DFT results

GGA-PBEsol predicts that Mg3Ir2PdIn3 (P-62m) (remark: without LO-TO splitting) has a highest zone-center phonon of 268 cm⁻¹.
PET-OMAD-S (machine-learned potential) predicts that ZrTa4C5 (I4/mmm) (remark: without LO-TO splitting) has a highest zone-center phonon of 651 cm⁻¹.
GGA-PBEsol gives Pd2Au4In3 (C2/c) (remark: without LO-TO splitting) a highest zone-center phonon of 173 cm⁻¹.
GGA-PBEsol gives Al3PAs2 (Imm2) (remark: without LO-TO splitting) a highest zone-center phonon of 418 cm⁻¹.
rVV10 gives PbCdSn2S4 (Pm) (remark: without LO-TO splitting) a highest zone-center phonon of 266 cm⁻¹.
MACE-MPA-0 (machine-learned potential) predicts that BaCa2Mg2Sn2 (R-3m) (remark: without LO-TO splitting) has a highest zone-center phonon of 243 cm⁻¹.
PET-OMat-S (machine-learned potential) gives Nb5Pd2 (I4/mmm) (remark: without LO-TO splitting) a highest zone-center phonon of 221 cm⁻¹.
PET-OMat-S+D3(BJ) (machine-learned potential) predicts that In3Ga2P5 (C2) (remark: without LO-TO splitting) has a highest zone-center phonon of 365 cm⁻¹.
GGA-PBEsol gives KRuO3 (R-3m) (remark: without LO-TO splitting) a highest zone-center phonon of 675 cm⁻¹.
SevenNet-l3i5 (machine-learned potential) predicts that Ru3Co3Ni2Al4 (P2/m) (remark: without LO-TO splitting) has a highest zone-center phonon of 374 cm⁻¹.
GGA-PBEsol predicts that KLiHgF6 (P312) (remark: without LO-TO splitting) has a highest zone-center phonon of 452 cm⁻¹.
r2SCAN meta-GGA gives BaVNiP2 (I-4m2) (remark: without LO-TO splitting) a highest zone-center phonon of 410 cm⁻¹.